Computed values

Within PBEsol on HSE06 geometries, O_i in alpha-quartz silica in P3221, trigonal (charge -1, spin 1/2, about C1 symmetry, nucleus: O with 2 Si at 1.70 to 1.82 Å, part of the defect and with the most spin) (remark: the sign means little, as η is near 1) is found to have a CQ(¹⁷O) of -6.69 MHz. Within r2SCAN on HSE06 geometries, Au_i in monoclinic hafnium oxide in P21/c, monoclinic (charge +2, spin 1/2, about Ci symmetry, nucleus: O with 1 Au at 2.10 Å and 3 Hf at 2.18 to 2.21 Å, 2.1 Å from the atom with the most spin, mean of 2 alike) (remark: this charge is never the stable one) is found to have a CQ(¹⁷O) of -5.14 MHz and a net spin within the atom's Voronoi cell of 0.140 electrons.